Calculations on the reaction O-SnBr3* + NH3 → O-SnBr2(NH2)* + HBr (co-reactant's ligand exchange; following O-H* + SnBr4 → O-SnBr3* + HBr; the grafted Sn is bonded to one O of the surface) on α-cristobalite SiO₂(101) surface with 4.9 single silanol groups/nm² (1.63 nm² cell) with r2SCAN+rVV10 (remark: not checked against measurements) yield an adsorption energy before reaction (negative if bound) of -1.29 eV, a reaction energy (from the separated reactants to the separated products) of 0.71 eV, a reaction energy (from the separated reactants to the separated products, at the best site found) of 0.63 eV, a reaction energy (from the separated reactants to the adsorbed products, before desorption) of 0.22 eV and a desorption energy of the gaseous product of 0.49 eV. With HSE06-D3(BJ)//r2SCAN+rVV10 with a ωB97M-V cluster correction, we obtain for the etch step (*Si)(*SiH)2Si• + SF4(g) → (*Si)(*SiH)2SiF + SF3(g) (the dangling bond taking F from SF4) on H-covered Si(110) with one adatom bound to each topmost Si (1.25 nm² cell) (remark: not checked against measurements) an adsorption energy before reaction (negative if bound) of -0.19 eV. With rev-vdW-DF2//r2SCAN+rVV10, we obtain for the etch step (*Ge)2(*GeBr)GeBr + HF(g) → (*Ge)2GeBrF + *GeHBr (HF breaking the Ge-Ge dimer bond) on Br/Ge(100)-(2×1) with Br-Ge-Ge-Br dimers (1.28 nm² cell) (remark: not checked against measurements) an adsorption energy before reaction (negative if bound) of -0.23 eV, a reaction energy (from the separated reactants to the product) of 0.56 eV and a reaction energy (from the separated reactants to the product, at the best site found) of 0.41 eV.